Simulation summary

| Crystal | Symmetry | Case | Method | Remark | Result |
|---|---|---|---|---|---|
| La2NbAsO8 | #119 | - | MS-PBEl | doubtful | m_h* (harmonic average over directions) 1.953 m₀ |
| HfTa3Ti6Ir2 | #160 | - | GGA-PBEsol | - | bulk modulus K 179 GPa |
| Ca3PBr3 | #221 | - | r2SCAN meta-GGA | without LO-TO splitting | highest Γ-point phonon frequency 228 cm^-1 |
| Al4N3As | #8 | - | optB88-vdW | - | electronic DOS in a window of about ±0.2 eV centered on the Fermi energy 0.045 states/eV per atom |
| hexagonal LiO | P63/mmc | +3% shear strain between [0001] and [11-20] | GGA-PBEsol | - | lowest optical-branch frequency at the BZ center (negative for an imaginary mode) 128.5 cm^-1; mean electronic dielectric constant ε_∞ 3.159; zero-frequency electronic refractive index (directional average) 1.777 |
| NaLiTeO4 | #82 | - | PET-OMAD-S (machine-learned potential) | without LO-TO splitting | highest Γ-point phonon frequency 775 cm^-1 |
| ScAgSn2 | #123 | - | GGA-PBEsol | - | V/N 21 Å3/atom |
| TiHfSSe3 | #156 | at p = 0.5 GPa | HSE06 hybrid DFT | doubtful | calculated E_g (direct) 0.747 eV |